Simulation summary

Within DFT-r2SCAN, Li substituting for Au in Mn2AuC (R-3m) (25% Li) is found to have a unit-cell parameter a of 2.896 angstrom, a unit cell dimension c of 19.92 angstrom, an average distance from the dopant site to its 12 nearest neighbors of 2.847 angstrom and a change in cell volume per atom of -1.035 %.
Within DFT-PBEsol, Mn substituting for Sc in Sc2CdSe4 (I41/amd) (1 in 8) is found to have a unit-cell parameter a of 7.878 angstrom, a unit cell dimension c of 11.07 angstrom, an average distance from the dopant site to its 6 nearest neighbors of 2.564 angstrom and a change in cell volume per atom of -1.373 %.
Within DFT-r2SCAN, Bi substituting for In in In2S3 (R-3c) (1 in 16) is found to have a unit-cell parameter a of 6.633 angstrom, a unit cell dimension c of 17.82 angstrom, an average distance from the dopant site to its 6 nearest neighbors of 2.775 angstrom and a change in cell volume per atom of 1.497 %.
Within DFT-r2SCAN, W substituting for Cu (site 2 of 2) in Cu2ZnGeTe4 (I-4) (1 in 8) is found to have a unit-cell parameter a of 6.075 angstrom, a unit cell dimension c of 12.09 angstrom, an average distance from the dopant site to its 4 nearest neighbors of 2.585 angstrom and a change in cell volume per atom of 2.593 %.